## Ta2NbSi (space group Ama2, no. 40)
LDA results
remark: doubtful: it includes the strain energy of another functional's geometry
enthalpy of formation: -0.33 eV atom⁻¹

## ordered In0.5Ga0.5As (space group I-42d, no. 122)
SCAN+rVV10 results
enthalpy of formation: -0.32 eV atom⁻¹

## Sn3S4Se2 (space group P3m1)
rVV10 results
enthalpy of formation: -0.42 eV atom⁻¹

## GaSnSe3 (space group P-31m, no. 162)
r2SCAN+D3(BJ) results
enthalpy of formation: -0.37 eV atom⁻¹

## LiTeO3F (space group C2/m, no. 12)
r2SCAN results
remark: doubtful: it includes the strain energy of another functional's geometry
enthalpy of formation: -1.47 eV atom⁻¹

## LiTaPtZn (space group F-43m, no. 216)
LDA results
enthalpy of formation: -0.45 eV atom⁻¹

## SnGe8Pb3 (space group Pmm2, no. 25)
HSE06 results
enthalpy of formation: 0.18 eV atom⁻¹

## MgPt2Ga (space group P4/mmm, no. 123)
OFR2 results
enthalpy of formation: -0.77 eV atom⁻¹

## NbAu (space group P4/nmm, no. 129)
r2SCAN results
enthalpy of formation: -0.14 eV atom⁻¹

## Sc3Ni2Zn (space group P4/mmm, no. 123)
PET-OMat-S (machine-learned potential) results
enthalpy of formation: -0.46 eV atom⁻¹

## Nb2Ru (space group I4/mmm, no. 139)
revTPSS results
enthalpy of formation: -0.19 eV atom⁻¹

## Na5H4Cl (space group Immm, no. 71)
PBEsol results
enthalpy of formation: -0.51 eV atom⁻¹

## AlB2AsPSb (space group Cm, no. 8)
HSE06 results
enthalpy of formation: -0.01 eV atom⁻¹

## Hf2W3Pt (space group R-3m, no. 166)
r2SCAN results
enthalpy of formation: -0.28 eV atom⁻¹

## Zr2Ti3Ir (space group R-3m, no. 166)
SevenNet-0 (machine-learned potential) results
enthalpy of formation: -0.41 eV atom⁻¹

## AgCuZnSiSe4 (space group I-4, no. 82)
r2SCAN+D4 results
enthalpy of formation: -0.45 eV atom⁻¹

## La2ScCu (space group P4mm, no. 99)
PET-OMat-S (machine-learned potential) results
enthalpy of formation: -0.06 eV atom⁻¹

## NbMoRu (space group P4/nmm, no. 129)
PBEsol results
enthalpy of formation: -0.07 eV atom⁻¹

## In3WTe2 (space group I4/mmm, no. 139)
MACE-MPA-0 (machine-learned potential) results
enthalpy of formation: 0.33 eV atom⁻¹

## YTaGe (space group P4/nmm)
vdW-DF3-opt2 results
enthalpy of formation: -0.63 eV atom⁻¹

## ordered Mg0.4Zn0.6O (space group I-4m2, no. 119)
LDA results
remark: doubtful: it includes the strain energy of another functional's geometry
enthalpy of formation: -2.20 eV atom⁻¹

## WNb6Pd (space group I4/mmm, no. 139)
HSE06 results
enthalpy of formation: -0.08 eV atom⁻¹

## RbPN2 (space group Fd-3m, no. 227)
RPA@r2SCAN results
enthalpy of formation: -0.52 eV atom⁻¹

## RhAl3 (space group Pmmn, no. 59)
PET-OMat-S (machine-learned potential) results
enthalpy of formation: -0.55 eV atom⁻¹

## NbReSeTe3 (space group P3m1, no. 156)
r2SCAN+rVV10 results
enthalpy of formation: -0.32 eV atom⁻¹

## Sr2CrNbO6 (space group C2/m, no. 12)
WC results
remark: not the ground state; doubtful: it includes the strain energy of another functional's geometry
enthalpy of formation: -2.95 eV atom⁻¹

## CsCl-type MoAl
PET-OMat-S (machine-learned potential) results
enthalpy of formation: 0.09 eV atom⁻¹

## Cd5HgZn2S8 (space group P3m1, no. 156)
MS0 results
remark: doubtful: it includes the strain energy of another functional's geometry
enthalpy of formation: -0.61 eV atom⁻¹

## C11b Zr2Pd
HSE06 results
enthalpy of formation: -0.57 eV atom⁻¹

## CuGaSeS (space group Cc, no. 9)
r2SCAN results
enthalpy of formation: -0.65 eV atom⁻¹

## BaCuSnGe2 (space group I4mm, no. 107)
PBEsol results
enthalpy of formation: -0.41 eV atom⁻¹

## La2CuZnAl6 (space group P4mm)
WC results
enthalpy of formation: -0.47 eV atom⁻¹